Calculated properties

Calculations on Fe incorporated on the In sublattice (FeIn) in zinc-blende InP (atoms exchanged with reservoirs of the pure elements) with rev-vdW-DF2 with HSE06 band edges (remark: not checked against measurements) yield a formation energy with Fermi level in mid gap of 1.29 eV and a most stable charge with Fermi level in mid gap of 0.00 e.
Calculations on P incorporated on the Se sublattice (PSe) in 2H-MoSe$_2$ (atoms exchanged with reservoirs of the pure elements) with r2SCAN+rVV10 with HSE06 band edges (remark: not checked against measurements) yield a formation energy with Fermi level in mid gap of 0.99 eV and a most stable charge with Fermi level in mid gap of -1 e.
Calculations on an interstitial N atom (N$_{i}$) in gamma-InSe (atoms exchanged with reservoirs of the pure elements) with rev-vdW-DF2 with HSE06 band edges (remark: a lower state may be missing; not checked against measurements) yield a formation energy with Fermi level in mid gap of 2.28 eV and a most stable charge with Fermi level in mid gap of -1 e.
Calculations on Cl incorporated on the S sublattice (ClS) in 2H-MoS$_2$ (atoms exchanged with reservoirs of the pure elements) with rev-vdW-DF2 with HSE06 band edges (remark: not checked against measurements) yield a formation energy with Fermi level in mid gap of 0.84 eV and a most stable charge with Fermi level in mid gap of 1 e.